Calculated properties

DFT-PBEsol predicts that the band of the bend of OH bonded to Si (mixed with the Si-O stretch of OH bonded to Si; motion of the slab's own bonds; the higher in wavenumber of 2 such; one mode per cell) at the reacting site after the step O-H* + MoOCl4 → O-MoOCl3* + HCl on SiO2(101) (α-cristobalite, 4.9 single silanols/nm²) (1.6 nm² cell) (remark: not checked against measurements; the product may have lower forms; rough, from few k-points) has an in-plane infrared intensity I_x + I_y per cell of 37 km/mol.